Computed values

MgHg2ZnTe4 (R3m) | TASK | hole mass (harmonic mean over directions) 0.168 m_e
orthorhombic ordered In0.5Al0.5P0.25Sb0.75 (Pmm2) | DFT-r2SCAN (remark: doubtful) | hole mass (harmonic mean over directions) 0.157 m_e
cubic indium(III) phosphate (F-43m) | DFT (LDA) (remark: doubtful) | hole mass (harmonic mean over directions) 4.008 m_e
trigonal Zn2HgCd3S6 (P3m1) | DFT-r2SCAN | hole mass (harmonic mean over directions) 0.449 m_e
tetragonal Ca2OTe (I-42d) | DFT-r2SCAN | hole mass (harmonic mean over directions) 1.910 m_e
rhombohedral TaBiCaBaO6 (R3) | DFT-PBEsol (remark: doubtful: two programs disagree under PBEsol) | hole mass (harmonic mean over directions) 0.886 m_e
monoclinic BiCaS2Cl (C2/m) | DFT-PBEsol | hole mass (harmonic mean over directions) 1.918 m_e | shear modulus (Hill average) 17.67 GPa | Young's modulus (Hill average) 44.92 GPa | Poisson's ratio (Hill average) 0.271 | longitudinal speed of sound in a polycrystal 3.536 km/s
rhombohedral FeFrF6 (R-3) | DFT-PBEsol (remark: doubtful) | hole mass (harmonic mean over directions) 3.882 m_e
tetragonal CdBeGe2P4 (I-4) | DFT-PBEsol | hole mass (harmonic mean over directions) 0.221 m_e
trigonal IrLiS2 (P3m1) | PBEsol+SOC | hole mass (harmonic mean over directions) 1.106 m_e
orthorhombic MgBaGe (Pnma) | DFT-r2SCAN (remark: doubtful: the gap is so narrow that the bands may be inverted) | hole mass (harmonic mean over directions) 0.201 m_e
orthorhombic ordered Al0.5In0.5OCl (Pmm2) | optB88-vdW | hole mass (harmonic mean over directions) 1.565 m_e
monoclinic PbZnSr2S4 (P2/m) | GLLB-SC | hole mass (harmonic mean over directions) 0.722 m_e
orthorhombic PdKCsCl4 (Pmmm) | DFT-r2SCAN (remark: doubtful) | hole mass (harmonic mean over directions) 4.281 m_e
Mg3SSe2 (P3m1) | DFT-PBEsol | hole mass (harmonic mean over directions) 0.774 m_e | shear modulus (Hill average) 15.31 GPa | Young's modulus (Hill average) 41.71 GPa | elastic constant C11 73.13 GPa | elastic constant C12 42.94 GPa
orthorhombic ordered Mg0.2Cd0.4Zn0.4Se (Imm2) | DFT-r2SCAN | hole mass (harmonic mean over directions) 0.336 m_e